Task: estimate the rev-vdW-DF2 result for the dissociation SiH₂I₂* → SiHI₂* + H* on the mixed Ru/Si-terminated RuSi(110) surface (CsCl structure) precovered with 2.1 tmm per nm² (0.97 nm² cell, tmm: trimethylenemethane) (remark: not checked against measurements; the surface itself rearranges; the layer rearranges into a higher form than its reference, and a lower one may exist; it may split as it lands).
Answer: reaction energy (each species adsorbed separately) -1.01 eV